Calculated properties

Task: estimate the ωB97M-V//r2SCAN+rVV10 result for C2H4 on trimethylsilylated α-cristobalite SiO2(101) (2.4 OSiMe3 and 2.4 OH per nm²) (coverage 0.61 per nm², intact) (remark: not checked against measurements; one of several forms of this termination).
Answer: adsorbate binding energy Eb (more negative = stronger binding) -0.36 eV